Simulation summary

compound & case & theory & remark & ΔBE(Mg 2p3/2) vs. the substrate peak [eV] & Mg 2p3/2 core-level shift excluding final-state screening, relative to the same line of the substrate [eV] & Mg 2p3/2 final-state shift vs. the substrate line [eV] \\
\hline
bare (100) face of MgO & surface Mg atom (bonded to 5 O, and to Cl of the adsorbate; level with the adsorbate-free surface's top heavy atom) beside the adsorbed product of the step Si2Cl6 → SiCl3* + SiCl3* (SiCl3 = trichlorosilyl), areal coverage of 0.71 per square nanometer & r2SCAN ΔSCF on r2SCAN+rVV10 geometries & its lab check passed, but had no case like this; the product may have lower forms & 0.92 & 0.80 & 0.12 \\